Computed values

Zn on Al's site (charge -1; 2.1 Å into the amorphous Al2O3 from the interface; nearest its centre are Zn at 0.0 Å, O at 1.9 Å and O at 1.9 Å) in a stack of Al$_2$O$_3$ on InGaZn$_4$O$_7$ (both amorphous) was studied in PBEsol on HSE06 geometries (remark: atoms' shifts narrowly missed their lab check; one small model of the interface), where its initial-state shift in the 2p binding energy of one aluminum atom caused by the defect centered 3.3 Å away equals -0.46 eV, its initial-state shift in the 1s binding energy of one oxygen atom caused by the defect centered 3.4 Å away equals -0.36 eV, its initial-state shift in the 2p binding energy of one aluminum atom caused by the defect centered 3.4 Å away equals -0.27 eV and its initial-state shift in the 1s binding energy of one oxygen atom caused by the defect centered 3.5 Å away equals -0.30 eV.
An O vacancy with added 2 H (charge +2; 0.1 Å into the amorphous Al2O3 from the interface; nearest its centre are H at 0.6 Å, H at 1.4 Å and Al at 1.8 Å) in a stack of Al$_2$O$_3$ on InGa$_3$Zn$_2$O$_8$ (both amorphous) was studied in PBEsol on HSE06 geometries (remark: atoms' shifts narrowly missed their lab check; one small model of the interface; includes a wider rearrangement of the stack), where its initial-state shift in the 2p binding energy of one aluminum atom caused by the defect centered 1.8 Å away equals 0.92 eV, its initial-state shift in the 1s binding energy of one oxygen atom caused by the defect centered 2.1 Å away equals 1.74 eV, its initial-state shift in the 2p binding energy of one gallium atom caused by the defect centered 2.2 Å away equals 0.27 eV, its initial-state shift in the 1s binding energy of one oxygen atom caused by the defect centered 2.3 Å away equals 1.04 eV, its initial-state shift in the 1s binding energy of one oxygen atom caused by the defect centered 2.4 Å away equals 0.75 eV and its initial-state shift in the 3d binding energy of one indium atom caused by the defect centered 2.5 Å away equals 0.77 eV.
Within PBEsol on r²SCAN geometries, interstitial O (1.9 Å into the monoclinic HfO2(001) from the electrode's outer plane; nearest its centre are O at 0.0 Å, Al at 1.9 Å and Hf at 2.0 Å) in a stack of monoclinic HfO2(001) between Ti3AlC(001) electrodes (remark: atoms' shifts narrowly missed their lab check; one small model of the interface; the stack's own moments are left out) is found to have an initial-state shift in the 2p binding energy of one aluminum atom caused by the defect centered 1.9 Å away of 0.31 eV, an initial-state shift in the 4f binding energy of one hafnium atom caused by the defect centered 2.0 Å away of -0.14 eV, an initial-state shift in the 4f binding energy of one hafnium atom caused by the defect centered 2.2 Å away of 0.01 eV, an average initial-state O 1s BE shift due to the defect for 2 atoms 2.6 Å from its center of -0.18 eV, an initial-state shift in the 1s binding energy of one oxygen atom caused by the defect centered 2.8 Å away of 0.02 eV and an initial-state shift in the 1s binding energy of one oxygen atom caused by the defect centered 2.9 Å away of -0.07 eV.
An O vacancy (charge +2; 3.5 Å into the amorphous Al2O3 from the interface; nearest its centre are O at 1.9 Å, Al at 1.9 Å and Al at 2.0 Å) in a stack of Al$_2$O$_3$/Ge(001) was studied in PBEsol on HSE06 geometries (remark: atoms' shifts narrowly missed their lab check; one small model of the interface; includes a wider rearrangement of the stack), where its initial-state shift in the 2p binding energy of one aluminum atom caused by the defect centered 3.6 Å away equals 1.62 eV, its initial-state O 1s BE shift due to the defect for the atom with the lower of 2 distinct values 3.7 Å from its center equals -0.04 eV, its initial-state O 1s BE shift due to the defect for the atom with the higher of 2 distinct values 3.7 Å from its center equals 0.75 eV, its initial-state Al 2p BE shift due to the defect for the atom with the lower of 2 distinct values 3.7 Å from its center equals 0.79 eV and its initial-state Al 2p BE shift due to the defect for the atom with the higher of 2 distinct values 3.7 Å from its center equals 0.86 eV.